Simulation summary

r2SCAN+rVV10 gives the etch step (*O)3Si(CH3) + HF(g) + NH3(g) → (*O)3SiF + CH4(g) + NH3(g) (HF replacing CH3, with NH3 as the proton's relay) on amorphous SiO2 with 4.1 Si-CH3 per nm² (at the Si that starts bonded to O at 1.61, O at 1.64, O at 1.66 and C at 1.84 Å, whose 1.84 Å bond breaks, 1.45 nm² cell) (remark: one patch of a glass that a learned potential made; one site of one small amorphous model) a zero-point correction to the co-adsorption energy of both molecules before reaction of 0.15 eV.
r2SCAN+rVV10 predicts that the etch step (*Si)2(*SiF)SiF + H2O(g) + H2O(g) → (*Si)2(*SiF)Si(OH) + HF(g) + H2O(g) (H2O replacing F, with a second H2O as the proton's relay) on Si(100)-(2×1), with one F on each dimer atom (1.18 nm² cell) has a zero-point correction to the co-adsorption energy of both molecules before reaction of 0.15 eV and a zero-point correction to the reaction energy (from the separated reactants to the separated products) of -0.02 eV.
r2SCAN+rVV10 gives the etch step *TiCl + *O + HF(g) + HF(g) → *TiCl-F + *O-H + HF(g) (HF splitting its H-F bond over TiCl and O, with a second HF as the proton's relay) on chlorinated rutile TiO2(110), with 2.6 terminal Cl and 2.6 bridging Cl per nm² (1.15 nm² cell) (remark: includes the strain of a crowded layer; sensitive to the slab's thickness) a zero-point correction to the co-adsorption energy of both molecules before reaction of 0.14 eV.
r2SCAN+rVV10 gives the etch step (*C)3SiF + HF(g) + H2O(g) → (*C)2SiF2 + *CH + H2O(g) (HF breaking the Si-C back bond, with H2O as the proton's relay) on 4H-SiC(0001) with a monolayer of H (one on each outermost Si atom) (cell area 0.98 nm²) (remark: on the hexagonally stacked one of this polytype's two terraces) a zero-point correction to the co-adsorption energy of both molecules before reaction of 0.15 eV and a zero-point correction to the reaction energy (from the separated reactants to the separated products) of 0.12 eV.